First-principles data

r2SCAN predicts that TaNi$_{2}$Pt (I$\bar{4}$m2) has a Drude plasma frequency of 4.26 eV, an RMS Fermi velocity of 4.70 ×10⁵ m/s, a λ × ρ$_{0}$ of 13.5 ×10⁻¹⁶ Ω m², a smallest intraband plasma frequency of 4.21 eV, a plasma frequency along the direction where it is highest of 4.34 eV and a product of bulk resistivity and mean free path (ρ$_{0λ}$) along the optimal axis of 12.8 ×10⁻¹⁶ Ω m².